Computed values

formula  symmetry  case  method  volume [Å³/atom]
Ni3PtGeSi3  Pm  +1.2% equibiaxial strain in (010)  PBEsol  13.1
La2MgO4  I4/mmm  -  AM05  13.4